DFT results

We ran r2SCAN on r2SCAN+rVV10 geometries on a C atom (bonded to 3 H and B; one of 3 alike) of intact adsorbed BMe3 on NH2/NH-terminated β-Si3N4(0001) with 6.0 NH2 nm⁻² and 6.0 NH nm⁻² (at a coverage of 0.67/nm²) and found that its Q_Bader of C (ground state) is -0.56 e, its Bader atomic charge q(C) in the core-hole final state, hole charge counted is -1.30 e, its number of electrons gained by the adsorbate on core-hole formation from Bader analysis, which overestimates the charge transfer is 0.10 and its peak-to-peak variation of the initial-state carbon 1s shift among like atoms is 0.13 eV.
We ran HSE06 on r2SCAN geometries on an O atom (bonded to 2 In, 1 Ga and 1 Zn; 3.85 Å from the defect) at interstitial H (charge -1; as H on metal; nearest metals Zn at 1.7 Å, Ga at 1.7 Å, Zn at 2.9 Å, Zn at 3.0 Å and In at 3.3 Å) in amorphous In-Ga-Zn-O (In:Ga:Zn = 1:1:2) (remark: such values missed their lab check; a learned potential made the glass; usually not the lowest form at this charge; includes a lasting rearrangement of the glass) and found that its ¹⁷O quadrupolar coupling constant C_Q is 3.08 MHz.